Computed values

a Ba0.5Pb0.5TiO3/YAl0.25In0.75O3 heterostructure grown on KTaO3(001) was studied in a dielectric-dependent hybrid+SOC (remark: this method failed a lab check: barrier for electrons), where its CBO (YAl0.25In0.75O3 − Ba0.5Pb0.5TiO3) equals 1.925 eV.

Within r2SCAN+rVV10 with HSE06 band edges, R-3c GaBO3(10-11) on Fm-3m GeTe(100) is found to have a VBO (GaBO3 − GeTe) of -4.74 eV and a CBO (GaBO3 − GeTe) of 1.29 eV.

In experiments on Pd on TiO2, the Schottky barrier for electrons is 0.67 eV (initial value in air, before hydrogen exposure). the TiO2(101) (anatase structure)–Pd(001) interface was studied in r2SCAN+rVV10 with HSE06 band edges, where its barrier height Φ_Bn equals 0.48 eV.

the diamond(110)/VPd2 interface was studied in r²SCAN, where its γ_int equals 3.83 J/m^2.

Within r2SCAN+rVV10, P63/mmc MoS2(0001) on Fm-3m HfO2(111) is found to have a work of interfacial separation of 0.36 J/m^2, a closest atomic contact across the interface of 3.11 Å and an interfacial dipole shift of -0.05 eV.

Within r2SCAN with HSE06 band edges, the CdSe(000-1)/PtGa2 interface (remark: this method failed a lab check: a barrier's change between two contacts on one III–V crystal; this method failed a lab check: a barrier's change between two nitrides or other such compounds on Si or Ge) is found to have a barrier height Φ_Bn of -0.11 eV and a barrier height Φ_Bp of 1.52 eV.

a SiGe (43.75% Ge)/SiGe (59.375% Ge) heterostructure grown on Si0.5Ge0.5(001) was studied in HSE06+SOC, where its CBO (Si0.40625Ge0.59375 − Si0.5625Ge0.4375) equals 0.140 eV, its VBO (Si0.5625Ge0.4375 − Si0.40625Ge0.59375) equals -0.140 eV, its theoretical E_g(Si0.5625Ge0.4375) equals 0.955 eV and its theoretical E_g(Si0.40625Ge0.59375) equals 0.955 eV.

In2AsP with an amorphous Ti0.7Mg0.3O1.7 overlayer was studied in r2SCAN with hybrid band edges (remark: a learned potential made the glass; this method failed its lab check), where its conduction band offset (barrier for electrons) equals 2.041 eV and its valence band offset (barrier for holes) equals 2.195 eV.

Within r2SCAN+rVV10, Ga(010) on MoB(110) (α-MoB structure) is found to have an equilibrium wetting angle θ_eq of 16 deg and an interface distance d_int of 1.66 Å.

Within r²SCAN, the c-BN(110)/YZn3 interface is found to have a γ_int of 3.39 J/m^2.

Within r²SCAN, GaN with an amorphous La0.6Hf0.4O1.7 overlayer (remark: a learned potential made the glass) is found to have a mass density of the insulator of 7.207 g/cc and an ion-clamped dielectric constant of the insulator of 4.134.

GaN with an amorphous Dy0.6Hf0.4O1.46N0.16 overlayer was studied in r²SCAN (remark: a learned potential made the glass), where its mass density of the insulator equals 8.693 g/cc and its ion-clamped dielectric constant of the insulator equals 4.218.

the Pt(110)/Lu2SiO5(11-1) interface was studied in r2SCAN+rVV10 with HSE06 band edges (remark: this method failed a lab check: a barrier's change between two metals on one substrate), where its barrier height Φ_Bn equals 3.39 eV and its barrier height Φ_Bp equals 3.13 eV.

Within r²SCAN, the AlAs(110)/Hf interface is found to have a γ_int of -0.02 J/m^2.

F-43m AlAs(110) on P-4m2 AlInAs2(100) [zincblende (110)], fit 3 was studied in r2SCAN+rVV10 with dielectric-dependent hybrid r2SCAN band edges (remark: this method missed its lab check), where its VBO (AlAs − AlInAs2) equals -0.49 eV and its CBO (AlAs − AlInAs2) equals 0.15 eV.

Within r2SCAN+rVV10, the TaN(110) (rock salt structure)–CuZn(110) interface is found to have an interface distance d_int of 2.01 Å.

Within HSE06+SOC, an AlAsSb (56.25% Sb)/InAlAs (18.75% In) heterostructure grown on AlAs0.4375Sb0.5625(001) is found to have a CBO (In0.1875Al0.8125As − AlAs0.4375Sb0.5625) of -0.163 eV, a VBO (AlAs0.4375Sb0.5625 − In0.1875Al0.8125As) of 0.301 eV, a theoretical E_g(AlAs0.4375Sb0.5625) of 1.515 eV and a theoretical E_g(In0.1875Al0.8125As) of 1.654 eV.

Within r2SCAN+rVV10 with HSE06 band edges, Sr(001) on LaScO3(100) (orthorhombic perovskite structure) is found to have a barrier height Φ_Bn of 1.27 eV.

Fm-3m MnO(100) on P-4m2 InGaSb2(001) [zincblende (100)] was studied in r2SCAN+rVV10 with HSE06 band edges, where its VBO (MnO − InGaSb2) equals -1.91 eV and its CBO (MnO − InGaSb2) equals 0.98 eV.

Within r2SCAN+rVV10, the Hf-ended SrHfO3(101) (orthorhombic perovskite type)–Ag(111) interface (remark: this method failed a lab check: a work of adhesion's change between two substrates) is found to have a work of separation (WoS) of 0.94 J/m^2, a work of adhesion (capped at twice the metal surface energy) of 0.94 J/m^2 and an equilibrium wetting angle θ_eq of 104 deg.

P6222 TaGe2(10-10) on F-43m AlP(110) was studied in r2SCAN+rVV10 with HSE06 band edges (remark: this method failed a lab check: a barrier's change between two metals on one substrate), where its barrier height Φ_Bn equals 0.70 eV and its barrier height Φ_Bp equals 1.57 eV.

the Sr3SiO5(101)/cubic BN(110) interface was studied in r2SCAN+rVV10, where its work of interfacial separation equals 1.53 J/m^2, its closest atomic contact across the interface equals 1.42 Å and its interfacial dipole shift equals -2.28 eV.

Within r2SCAN+rVV10, the Ag3Sn(001)/ZnF2(100) interface (remark: this method failed a lab check: work of separation) is found to have a work of interfacial separation of 0.34 J/m^2.

Mo(110) on Na2O(111) (antifluorite structure) was studied in r2SCAN+rVV10 with HSE06 band edges, where its barrier height Φ_Bn equals 2.43 eV.